Simulation summary

formula & space group & case & theory & density of states within about 0.2 eV of the Fermi level [states/eV per atom] \\
\hline
BaZn$_2$Bi$_2$ intermetallic & I4/mmm & +1.5% [110] uniaxial strain & HSE06 & 0.212 \\